{"compound": "hcp Na", "measured": "Na (Im-3m): resistivity 4.3 μΩ cm (273 K)", "method": "r2SCAN", "electrical resistivity at 300 K [micro-ohm cm]": 2.9}
{"compound": "tetragonal titanium tantalum niobium carbide Ti₂TaNbC₄", "space_group": "No. 123", "method": "PBEsol", "electrical resistivity at 300 K [micro-ohm cm]": 17.0}